Simulation summary

Crystal  Space group  Case  Theory  Remark  ⁸⁹Y Fermi contact coupling a<sub>iso</sub> [MHz]  Axial component b of the ⁸⁹Y hyperfine tensor (where A∥ = a + 2b) [MHz]
cubic Y<sub>2</sub>O<sub>3</sub>  Ia-3, #206  Hf–vacancy complex (Hf<sub>Y</sub>–Vac<sub>Y</sub>), charge -1, spin 1/2, on the Y site with 6 O at a mean 2.28 Å and the Y site with 6 O at a mean 2.28 Å, about C1 symmetry, nucleus: Y with 6 O at 2.11 to 2.40 Å, 2.4 Å from the atom with the most spin  DD-PBE0 on HSE06 geometries  this charge is never the stable one; the isotropic part lacks core polarization  5.14  -0.68